First-principles data

transition state in the aqueous cleavage of the Al-O bond of [Al(OH)(H2O)4-OH2]²⁺ by water, 3 further explicit waters, in pure water, water exchange; at this point: Al-O breaks by B3LYP-D4/C-PCM (remark: continuum solvation is poor at so high a charge) -> distance between the central Al and the leaving O 2.917 Å, magnitude of the imaginary wavenumber 83 1/cm
AlEt3 adsorbed on Ge(100)-(2×1), with one H on each dimer atom, adsorbed without dissociation, 0.78/nm² by r2SCAN+rVV10 -> shortest Al_ads–H_surf bond distance 1.94 Å, largest change in Al-C bond length on adsorption 0.017 Å